Computed values

BaSn3S4 (Cmmm) by PET-OMat-S (machine-learned potential) (remark: without LO-TO splitting) => highest zone-center phonon 241 cm-1
MgCu2HfTe4 (I-42m) by WC (remark: without LO-TO splitting) => highest zone-center phonon 254 cm-1
Ti2GeSiO8 (I-4) by SevenNet-0 (machine-learned potential) (remark: without LO-TO splitting) => highest zone-center phonon 834 cm-1
HfPt8 (I4/mmm) by GFN1-xTB (tight binding) (remark: without LO-TO splitting) => highest zone-center phonon 127 cm-1